Calculated properties

Task: estimate the RPBE//r²SCAN+rVV10 result for the reaction SiH2Cl2(g) + H* → SiH2Cl* + HCl(g) (exchange with a surface group; the molecule's Si atom gives one of its own H atoms to the leaving group, and takes the surface's) at a surface Si atom on SiC (4H polytype, (11-20) face, H-covered) (1.07 nm² cell) (remark: not checked against measurements).
Answer: adsorption energy before reaction (negative if bound) 0.16 eV, reaction energy (from the separated reactants to the separated products) 1.25 eV, reaction energy (from the separated reactants to the adsorbed products, before desorption) 1.26 eV and desorption energy of the gaseous product -0.02 eV

Task: estimate the HISS result for Cl on O's site in amorphous Ga-Zn oxide (Ga:Zn = 1:1) (mean over sites) (remark: a learned potential made the glass; not checked against measurements; some of its traps are shallow in r2SCAN, and may ionise in a larger cell).
Answer: transition level below conduction band (+1/-1) 0.23 eV

Task: estimate the r2SCAN result for a free-standing 3.09 nm thick (010) film of TiSi2 in Fddd (with a the shortest axis and c the longest, 45 atomic layers, both faces Si-terminated and cut 0.72 Å above the next Ti layer, 300 K, current along [100], by projection on atomic spheres).
Answer: share of the ballistic conductance carried by surface states (over 75% of their weight within 5 Å of the surface) 4 %

Q: What does PBEsol give for substitutional Sn in Co in Fm-3m?
A: The local moment on the solute is -0.1 μB and the change in the total moment from the defect is -3.9 μB.

Q: What does LAK on r²SCAN geometries give for an O atom (bonded to 2 In and 1 Ga at 1.84 to 2.15 Å) in amorphous In-Ga oxide (In:Ga = 2:1) (defect-free, quenched sample 6) (remark: such values missed their lab check; a learned potential made the glass)?
A: The quadrupole coupling C_Q of ¹⁷O is 4.67 MHz.

Task: estimate the binary-encounter-Bethe (BEB) theory on G0W0 levels//ωB97X-D3(BJ) result for gaseous ZrF(OH)2 (name: fluorodihydroxozirconium) (remark: not checked against measurements).
Answer: total electron-impact ionization cross section at 50 eV 9.18 Å², total electron-impact ionization cross section at 70 eV 10.0 Å², total electron-impact ionization cross section at 100 eV 10.2 Å², total electron-impact ionization cross section at 200 eV 8.60 Å², total electron-impact ionization cross section at 500 eV 5.34 Å² and total electron-impact ionization cross section at 1000 eV 3.32 Å²

Task: estimate the r²SCAN+rVV10 result for one Si atom on free-standing monolayer 1H-WS2 with one S vacancy in the upper face (at the transition state for passing through) (remark: bonds of the sheet break open).
Answer: deformation energy of the sheet 6.23 eV and net spin moment 0.00 μB

Task: estimate the r2SCAN result for P substituting for Si at the (101) twin boundary in MnP-type NiSi (substituting for Si 2.6 Å from the boundary plane, one solute atom per 1.01 nm²) (remark: not checked against measurements).
Answer: segregation energy from a substitutional site in bulk NiSi (negative if bound) -0.20 eV